Relaxed structures from a DFT study of the reaction O-H* + Sn(tBu)(NMe2)3 → O-Sn(tBu)(NMe2)2* + HNMe2 (first ligand exchange) on hydroxylated wurtzite ZnO(0001), with 5.6 bridging OH per nm²

They can include metastable forms and reference structures, such as a clean host or a free molecule. Learned potentials proposed many of the starting structures, and made any amorphous part.

A slab (C8H32N2O54SnZn48), relaxed in r2SCAN+rVV10 with the first 54 atoms held:
145
Lattice="11.174 0 0 -5.587 9.677 0 0 0 30" pbc="T T F"
H 0.863 1.576 6
H 6.45 1.576 6
H 0.863 4.802 6
H 6.45 4.802 6
H 0.863 8.027 6
H 6.45 8.027 6
O 0.86 1.577 6.964
O 6.447 1.577 6.964
O 3.672 3.197 6.997
O 9.259 3.197 6.997
O 0.86 4.803 6.964
O 6.447 4.803 6.964
O -1.915 6.423 6.997
O 3.672 6.423 6.997
O 0.86 8.029 6.964
O 6.447 8.029 6.964
O -1.915 9.648 6.997
O 3.672 9.649 6.997
Zn 4.475 1.585 7.592
Zn 10.062 1.585 7.592
Zn 1.898 3.19 7.626
Zn 7.486 3.19 7.626
Zn -1.112 4.81 7.592
Zn 4.475 4.81 7.592
Zn -3.688 6.416 7.626
Zn 1.899 6.416 7.626
Zn -1.112 8.036 7.592
Zn 4.475 8.036 7.592
Zn -3.688 9.642 7.626
Zn 1.898 9.642 7.626
O 4.606 1.587 9.586
O 10.193 1.587 9.586
O 1.752 3.179 9.559
O 7.339 3.179 9.559
O -0.981 4.812 9.586
O 4.606 4.812 9.586
O 1.752 6.405 9.559
O 7.339 6.405 9.559
O -0.981 8.038 9.586
O 4.606 8.038 9.586
O -3.835 9.631 9.559
O 1.752 9.631 9.559
Zn 3.638 3.2 10.166
Zn 9.225 3.2 10.166
Zn -1.949 6.425 10.166
Zn 3.638 6.425 10.166
Zn -1.949 9.651 10.166
Zn 3.638 9.651 10.166
Zn 0.864 1.565 10.272
Zn 6.451 1.565 10.272
Zn 0.864 4.791 10.272
Zn 6.451 4.791 10.272
Zn 0.864 8.016 10.272
Zn 6.451 8.016 10.272
O 9.147 0.035 12.118
O 3.594 3.207 12.131
O 9.208 3.276 12.129
O 3.612 6.45 12.117
O -1.978 9.615 12.143
O 0.875 1.526 12.226
O 6.476 1.558 12.221
O 6.445 4.745 12.223
O 0.882 4.784 12.24
O -1.97 6.408 12.152
O 0.862 8.032 12.248
O 6.469 8.008 12.214
Zn 4.544 8.097 12.637
Zn 4.564 1.578 12.662
Zn 10.127 1.638 12.69
Zn 4.542 4.83 12.71
Zn -1.038 8.009 12.801
Zn 1.776 3.147 12.892
Zn 7.414 3.148 12.925
Zn -1.004 4.833 12.857
Zn 1.8 6.412 12.886
Zn 7.368 6.368 12.856
Zn -3.784 9.601 12.924
Zn 1.777 9.637 12.973
O 4.513 8.266 14.54
O 4.518 1.602 14.582
O 10.108 1.792 14.604
O 4.482 4.914 14.659
O -0.898 4.942 14.819
O 7.258 6.305 14.825
O -1.076 7.987 14.766
O 1.792 3.038 14.889
O 7.427 3.1 14.904
O 1.878 6.42 14.865
O -3.784 9.534 14.951
O 1.763 9.626 14.997
Zn 3.713 3.222 15.276
Zn 3.77 6.618 15.331
Zn 9.28 0.163 15.358
Zn 0.683 1.434 15.413
Zn 6.302 4.643 15.359
Zn 6.273 7.941 15.387
Zn -1.86 9.675 15.381
Zn 0.971 4.754 15.481
Zn -2.041 6.422 15.484
Zn 0.776 7.947 15.48
Zn 6.24 1.551 15.583
Zn -1.861 3.318 15.555
O 5.29 3.259 16.644
O 10.665 0.466 16.834
O 5.1 7.055 16.802
O 5.088 0.23 16.875
O 0.248 7.103 17.278
H 4.82 7.81 17.338
H 10.348 1.173 17.416
H 2.541 2.795 17.367
O -1.268 3.561 17.364
H 3.478 5.073 17.401
H 6.65 5.802 17.417
H 7.78 4.376 17.473
N 1.415 4.596 17.507
N -2.458 6.266 17.507
H 4.815 0.811 17.593
H 5.227 3.455 17.583
H -0.155 7.904 17.645
H -3.7 7.978 17.648
H 0.8 2.597 17.72
H 2.388 6.459 17.657
C 7.578 5.387 17.827
H -1.973 8.315 17.811
C 1.678 3.213 17.912
C 2.562 5.414 17.902
Sn -0.592 5.265 18.111
C -2.753 7.594 18.057
H 7.42 5.32 18.912
H 1.924 3.143 18.978
H 2.759 5.348 18.982
H -2.881 7.573 19.148
H 1.024 7.083 20.166
H -0.631 7.691 20.227
C -0.487 5.51 20.306
H 1.484 4.596 20.539
H -2.578 6.08 20.61
C 0.038 6.913 20.603
H 0.142 3.448 20.663
H -2.289 4.338 20.699
C 0.46 4.468 20.892
C -1.866 5.319 20.93
H 0.124 7.051 21.689
H 0.478 4.571 21.985
H -1.78 5.393 22.023
